Calculated properties

r²SCAN+rVV10 predicts that the Ru(0001)/pseudobrookite-structured Ta3N5(011) interface has an interface distance d_int of 1.41 Å.
r²SCAN+rVV10 gives W(110) on ThO2(111) (fluorite structure) an interface distance d_int of 1.43 Å.
r²SCAN+rVV10 predicts that the Ir(001)/anti-anatase-structured Mo2N(101) interface (remark: the interface didn't stay intact) has an interface distance d_int of 1.61 Å.
r²SCAN+rVV10 gives the Ni(001)/HfO2(101) (tetragonal zirconia type) interface an interface distance d_int of 1.55 Å.
r²SCAN+rVV10 predicts that Pt(111) on ZnWO4(010) (wolframite structure) has an interface distance d_int of 2.22 Å.
r²SCAN+rVV10 gives Al(001) on WO3(010) (monoclinic tungsten trioxide structure) an interface distance d_int of 1.04 Å.
r²SCAN+rVV10 predicts that the Rh(111)/fluorite-structured SrF2(111) interface has an interface distance d_int of 2.38 Å.
r²SCAN+rVV10 gives the Rh(001)/TiAl-terminated antiperovskite-structured Ti3AlC(111) interface an interface distance d_int of 1.84 Å.
r²SCAN+rVV10 predicts that the Os(0001)/TiO2(110) (rutile type) interface has an interface distance d_int of 1.91 Å.
r²SCAN+rVV10 gives CuZn(110) on HfO2(110) (polar orthorhombic hafnia structure) an interface distance d_int of 2.15 Å.
r²SCAN+rVV10 predicts that the Pt3Sn(111)/B-type pentoxide-structured Ta2O5(100) interface has an interface distance d_int of 2.15 Å.
r²SCAN+rVV10 gives the Cr(110)/δ-MoN-structured MoN(10−11) interface an interface distance d_int of 1.67 Å.
r²SCAN+rVV10 gives the Pt(001)/thortveitite-structured Sc2Si2O7(110) interface an interface distance d_int of 2.00 Å.
r²SCAN+rVV10 gives the Pd(111)/rock salt-structured NaCl(001) interface an interface distance d_int of 2.75 Å.
r²SCAN+rVV10 gives Ga(010) on LiTaO3(11−20) (lithium niobate structure) an interface distance d_int of 1.62 Å.
r²SCAN+rVV10 gives the Ir(111)/Pb-terminated tetragonal perovskite-structured PbTiO3(100) interface an interface distance d_int of 2.32 Å.